Calculated properties

We ran ωB97X-D3(BJ) on the gas-phase abstraction Cu(iPr-amd) + O → Cu(CH3CH(CH2)NC(CH3)NCH(CH3)CH3) + OH (iPr-amd: N,N'-diisopropylacetamidinate) and found that its Hirshfeld stockholder charge on the first product's copper atom is 0.43 e, its O-H distance (new bond, second product) is 0.98 Å, its MBO of the newly formed O–H bond in product 2 is 0.99 and its Hirshfeld charge on O in the second product is -0.17 e.